## PdAsSe (P21/c, #14)
r²SCAN results
ratio of absorption cross-section to particle volume for a small sphere suspended in water at wavelengths of 400 to 700 nm: 14 μm²/μm³
ratio of absorption cross-section to particle volume for a small sphere suspended in water at wavelengths of 700 to 1350 nm: 7.1 μm²/μm³

## SrIrP (P213)
r²SCAN results
11 component of the elastic stiffness tensor in Voigt notation: 140 GPa
12 component of the elastic stiffness tensor in Voigt notation: 92.7 GPa
44 component of the elastic stiffness tensor in Voigt notation: 46.7 GPa